Task: estimate the vdW-DF-cx result for In5PBi2Sb2 (C2/m).
Answer: V/N 27.9 A^3/atom

Q: What does LDA give for Hg3ZnTe4 (Amm2, orthorhombic)?
A: The V/N is 32.2 A^3/atom.

Task: estimate the HSE06 result for V5Co (P4/mmm, tetragonal).
Answer: V/N 12.4 A^3/atom

Task: estimate the r2SCAN+D3(BJ) result for Sc3As2S (Immm, orthorhombic) (at 15 GPa).
Answer: V/N 17.1 A^3/atom

Task: estimate the PBEsol result for Sr2GeO4 (P2_1/m, monoclinic) (at 2 GPa).
Answer: V/N 15.0 A^3/atom

Q: What does r2SCAN give for BAl6Sb3As4 (C2/m)?
A: The V/N is 19.7 A^3/atom.

Task: estimate the HSE03+SOC result for TiMo3C2P2 (P3m1).
Answer: V/N 12.3 A^3/atom

Task: estimate the GFN1-xTB (tight binding) result for GeBi2Se4 (R-3m, rhombohedral) (at 1.5 GPa).
Answer: V/N 23.3 A^3/atom

Task: estimate the WC result for LiLu2O3H (Immm, orthorhombic).
Answer: V/N 9.7 A^3/atom

Task: estimate the r2SCAN result for ZrCo2BSi (I4mm, tetragonal).
Answer: V/N 11.7 A^3/atom

Task: estimate the vdW-DF-C09 result for ScLa2Al2 (Cmmm, orthorhombic).
Answer: V/N 26.3 A^3/atom

Q: What does LDA give for CsKH2I4 (I422, tetragonal) (at 1 GPa)?
A: The V/N is 33.0 A^3/atom.